Ga2Ti2O7 (space group I4/m) | r²SCAN | energy given off on taking up solid Cu 0.00 eV per Cu atom | mass that the first step takes up as Cu 0.0 %